[hybrid DFT (HSE06)] Zr6N2O [Pnnm], (001) facet, d_slab = 4.9 Å (remark: doubtful: it includes the strain energy of another functional's geometry): surface energy = 2.21 J/m²
[hybrid DFT (HSE06)] Ti3Sn [Pm-3m], Ge substituting for Sn, 1 in 8: density of states within about 0.4 eV of the Fermi level = 0.895 states/eV per atom